First-principles data

monoclinic YInGa2Al2N6 in C2 by PBEsol => static εr 11.1
Sc2C3N6 in R32 by PBEsol => static εr 11.6